{"compound": "orthorhombic Na2PtO2(011) deposited on orthorhombic Zn2SnO4(101) [spinel (111)]", "method": "r2SCAN+rVV10 with HSE06 band edges", "valence offset (film less substrate) [eV]": 1.61, "conduction offset (film less substrate) [eV]": 1.98}
{"compound": "monoclinic Nb2O5(100) deposited on orthorhombic AlInN2(010) [wurtzite (10-10)]", "method": "r2SCAN+rVV10 with HSE06 band edges", "valence offset (film less substrate) [eV]": -1.40, "conduction offset (film less substrate) [eV]": 0.193}
{"compound": "spinel MgSc2S4(110) deposited on anosovite-type Ta3N5(001)", "method": "r2SCAN+rVV10 with HSE06 band edges", "valence offset (film less substrate) [eV]": -0.582, "conduction offset (film less substrate) [eV]": -0.209}
{"compound": "cubic AgBr(100) deposited on cubic NaBr(100), lattice match 2", "method": "r2SCAN+rVV10 with HSE06 band edges", "valence offset (film less substrate) [eV]": 1.73, "conduction offset (film less substrate) [eV]": -1.66}
{"compound": "monoclinic MgMoO4(110) deposited on tetragonal MgSiAs2(110)", "method": "r2SCAN+rVV10 with HSE06 band edges", "valence offset (film less substrate) [eV]": -4.08, "conduction offset (film less substrate) [eV]": -0.719}
{"compound": "monoclinic ZrSe3(001) deposited on orthorhombic perovskite CaMnO3(001)", "method": "r2SCAN+rVV10 with HSE06 band edges", "valence offset (film less substrate) [eV]": 1.44, "conduction offset (film less substrate) [eV]": 0.477}
{"compound": "cubic ZnGa2O4(100) deposited on tetragonal Cu2HgSiTe4(001)", "method": "r2SCAN+rVV10 with HSE06 band edges", "valence offset (film less substrate) [eV]": -3.04, "conduction offset (film less substrate) [eV]": 0.683}
{"compound": "chalcopyrite MgGeP2(110) deposited on tetragonal SnO2(110)", "method": "r2SCAN+rVV10 with HSE06 band edges", "valence offset (film less substrate) [eV]": 2.23, "conduction offset (film less substrate) [eV]": 1.46}
{"compound": "F-43m CdS(110) on P4/nmm LaSF(001)", "method": "r2SCAN+rVV10 with HSE06 band edges", "valence offset (film less substrate) [eV]": 0.589, "conduction offset (film less substrate) [eV]": 0.346}
{"compound": "rhombohedral SrCN2(11-20) deposited on monoclinic Ga2O3(100), lattice match 2", "method": "r2SCAN+rVV10 with HSE06 band edges", "valence offset (film less substrate) [eV]": 1.98, "conduction offset (film less substrate) [eV]": 2.22}
{"compound": "tetragonal InGaAs2(112) [zincblende (110)] deposited on orthorhombic AlO2H(100)", "method": "r2SCAN+rVV10 with HSE06 band edges", "valence offset (film less substrate) [eV]": 3.57, "conduction offset (film less substrate) [eV]": -3.72}
{"compound": "rhombohedral CaSnF6(01-12) deposited on ferroelectric orthorhombic HfO2(210)", "method": "r2SCAN+rVV10 with HSE06 band edges", "valence offset (film less substrate) [eV]": -3.34, "conduction offset (film less substrate) [eV]": -1.41}
{"compound": "F-43m SiC(110) on Pnma LaLuO3(001)", "method": "r2SCAN+rVV10 with HSE06 band edges", "valence offset (film less substrate) [eV]": 2.05, "conduction offset (film less substrate) [eV]": -2.28}
{"compound": "cubic Na2Se(110) deposited on hexagonal CdS(11-20), lattice match 3", "method": "r2SCAN+rVV10 with HSE06 band edges", "valence offset (film less substrate) [eV]": 0.406, "conduction offset (film less substrate) [eV]": 1.16}
{"compound": "Fm-3m SrCl2(110) on Pm-3m BaSnO3(110), fit 2", "method": "r2SCAN+rVV10 with HSE06 band edges", "valence offset (film less substrate) [eV]": -0.564, "conduction offset (film less substrate) [eV]": 3.50}
{"compound": "3R-CuCrO2(1-102) deposited on half-Heusler LiAlSi(100)", "method": "r2SCAN+rVV10 with HSE06 band edges", "valence offset (film less substrate) [eV]": -1.83, "conduction offset (film less substrate) [eV]": 0.965}
{"compound": "orthorhombic MoO3(100) deposited on β-Zr2N2S(0001)", "method": "r2SCAN+rVV10 with HSE06 band edges", "valence offset (film less substrate) [eV]": -2.35, "conduction offset (film less substrate) [eV]": -0.578}
{"compound": "rhombohedral RbHoO2(0001) deposited on cuprite Cu2O(111)", "method": "r2SCAN+rVV10 with HSE06 band edges", "remark": "4f levels left out", "valence offset (film less substrate) [eV]": 0.738, "conduction offset (film less substrate) [eV]": 3.85}
{"compound": "R-3m RbLuO2(0001) on Pn-3m Cu2O(111)", "method": "r2SCAN+rVV10 with HSE06 band edges", "valence offset (film less substrate) [eV]": 0.642, "conduction offset (film less substrate) [eV]": 3.86}
{"compound": "hexagonal MoTe2(0001) deposited on cubic RuTe2(110), lattice match 2", "method": "r2SCAN+rVV10 with HSE06 band edges", "valence offset (film less substrate) [eV]": -0.0274, "conduction offset (film less substrate) [eV]": 0.480}
{"compound": "Fd-3m Mg2GeO4(110) on Pm-3m SrZrO3(110)", "method": "r2SCAN+rVV10 with HSE06 band edges", "valence offset (film less substrate) [eV]": -0.583, "conduction offset (film less substrate) [eV]": -0.182}
{"compound": "tetragonal RbAgO(110) deposited on monoclinic Ta2O5(100), lattice match 2", "method": "r2SCAN+rVV10 with HSE06 band edges", "valence offset (film less substrate) [eV]": 0.343, "conduction offset (film less substrate) [eV]": -1.46}
{"compound": "Pnma LaScO3(100) on I-42d CuGaSe2(110)", "method": "r2SCAN+rVV10 with HSE06 band edges", "valence offset (film less substrate) [eV]": -2.56, "conduction offset (film less substrate) [eV]": 1.91}
{"compound": "B3 BeTe(100) deposited on hexagonal CuAlO2(10-10)", "method": "r2SCAN+rVV10 with HSE06 band edges", "valence offset (film less substrate) [eV]": 2.05, "conduction offset (film less substrate) [eV]": 0.933}
{"compound": "cubic CsPbCl3(100) deposited on tetragonal BaTiO3(100)", "method": "r2SCAN+rVV10 with HSE06 band edges", "valence offset (film less substrate) [eV]": 2.66, "conduction offset (film less substrate) [eV]": 0.929}
{"compound": "P42/mnm SnO2(101) on P-3m1 CaMg2As2(0001)", "method": "r2SCAN+rVV10 with HSE06 band edges", "valence offset (film less substrate) [eV]": -2.85, "conduction offset (film less substrate) [eV]": -1.84}
{"compound": "tetragonal ZnF2(101) deposited on high-temperature BaSiO3(001)", "method": "r2SCAN+rVV10 with HSE06 band edges", "valence offset (film less substrate) [eV]": -0.896, "conduction offset (film less substrate) [eV]": -1.20}
{"compound": "trigonal Cs2PtC2(10-10) deposited on cubic ZnSe(110)", "method": "r2SCAN+rVV10 with HSE06 band edges", "valence offset (film less substrate) [eV]": 2.83, "conduction offset (film less substrate) [eV]": 2.00}
{"compound": "InSe(0001) (P6_3/mmc) deposited on cubic AlP(111)A", "method": "r2SCAN+rVV10 with HSE06 band edges", "valence offset (film less substrate) [eV]": -0.749, "conduction offset (film less substrate) [eV]": -1.89}
{"compound": "high-temperature BaSiO3(001) deposited on hexagonal Na3Sb(0001)", "method": "r2SCAN+rVV10 with HSE06 band edges", "valence offset (film less substrate) [eV]": -3.53, "conduction offset (film less substrate) [eV]": 2.04}
{"compound": "rhombohedral LaCuO2(11-20) deposited on hexagonal CdS(10-10)", "method": "r2SCAN+rVV10 with HSE06 band edges", "valence offset (film less substrate) [eV]": -0.0255, "conduction offset (film less substrate) [eV]": 1.60}
{"compound": "tetragonal InGaAs2(100) [zincblende (110)] deposited on cubic CdS(110)", "method": "r2SCAN+rVV10 with HSE06 band edges", "valence offset (film less substrate) [eV]": 1.44, "conduction offset (film less substrate) [eV]": -0.108}